Computed values

TlYCdTe3 (space group R3m, No. 160) by r2SCAN+rVV10 => cell volume per atom 34.4 Å^3/atom
Ca5B3N6 (space group Im-3m) by r2SCAN+rVV10 => magnetic moment per atom 0.00 μB per atom
ThIrI (space group P-3m1, No. 164) by r2SCAN+rVV10 => magnetic moment per atom 0.00 μB per atom
HfNF (space group R-3m, No. 166) by DFT-r2SCAN => clamped-ion permittivity ε∞ computed with the r2SCAN functional 5.09
ZnAlSbTe (space group R3m, No. 160) by r2SCAN+rVV10 => magnetic moment per atom 0.00 μB per atom
Ba2CoO3I (space group Cmcm, No. 63) by r2SCAN+U+rVV10 => cell volume per atom 20.7 Å^3/atom
CuMnS2 (space group I-42d) by DFT-r2SCAN => density 4.00 g/cm3, decomposition energy (negative if stable) 14 meV/atom, atomization energy per atom 3.95 eV atom⁻¹, DOS(EF) 0.45 per eV per atom
K4Ra2SnAs4 (space group Pna2_1, No. 33) by r2SCAN+rVV10 => density 4.34 g/cm3, atomization energy per atom 2.88 eV atom⁻¹
2H-BaCoO3 (space group P6_3/mmc, No. 194) by r2SCAN+U => theoretical minimum direct energy gap 1.44 eV
AuIrS2 (space group P2/c, No. 13) by vdW-DF3-opt2 => density 9.98 g/cm3, decomposition energy (negative if stable) 198 meV/atom, DOS(EF) 0.14 per eV per atom
Zr4RhCu (space group I422, No. 97) by DFT-r2SCAN => cell volume per atom 19.3 Å^3/atom
MgAs2Br2 (space group P-3m1) by DFT-HSE06 => theoretical minimum direct energy gap 1.98 eV
Ca2DyPt7P3 (space group I-4m2, No. 119) by DFT-r2SCAN (remark: 4f moments left out) => magnetic moment per atom 0.00 μB per atom
monoclinic Gd2O3 (space group C2/m, No. 12) by DFT-PBE => magnetic moment per atom 0.00 μB per atom
K2LiCoF6 (space group C2/m) by r2SCAN+U => enthalpy of formation -2.79 eV atom⁻¹
FeCr5S8 (space group C2/m, No. 12) by DFT-r2SCAN => density 4.01 g/cm3, decomposition energy (negative if stable) 17 meV/atom, atomization energy per atom 4.23 eV atom⁻¹, DOS(EF) 0.15 per eV per atom